When monoclinic Sc3Ca2S6 (C2/m) is calculated with r2SCAN meta-GGA, the theoretical Eg is 0.00 eV.
We ran HSE06 hybrid DFT on monoclinic CaSb2S4 (C2) and found that its theoretical Eg is 2.14 eV.
When orthorhombic HgAgSI (P2_12_12_1) is calculated with HSE06 hybrid DFT, the theoretical Eg is 2.47 eV.
When monoclinic LaKSiSe4 (P2_1) is calculated with r²SCAN+rVV10, the theoretical Eg is 2.54 eV.
When tetragonal SnCu4La2Ge3 (P-4m2) is calculated with r2SCAN meta-GGA, the theoretical Eg is 0.00 eV.
When monoclinic Ir2Fe (Cm) is calculated with HSE06 hybrid DFT, the theoretical Eg is 0.00 eV.
We ran HSE06 hybrid DFT on rhombohedral NpNBr (R-3m) and found that its theoretical Eg is 1.80 eV.
When orthorhombic ZnTi6Ge3 (Cmcm) is calculated with r2SCAN meta-GGA, the theoretical Eg is 0.00 eV.
We ran HSE06 hybrid DFT on rhombohedral ThCe3Cs4Te8 (R-3m) and found that its theoretical Eg is 0.00 eV.
When tetragonal CdCu2SiS4 (I-42m) is calculated with HSE06 hybrid DFT, the theoretical Eg is 2.31 eV. In the lab, CdCu2SiS4 (wurtz-stannite, Pmn21) shows a band gap of 2.45 eV (300 K, indirect).
We ran HSE06 hybrid DFT on Cs3TeO4Cl (P-43m) and found that its theoretical Eg is 4.91 eV.
When MgRhIrSn (F-43m) is calculated with r2SCAN meta-GGA, the theoretical Eg is 0.00 eV.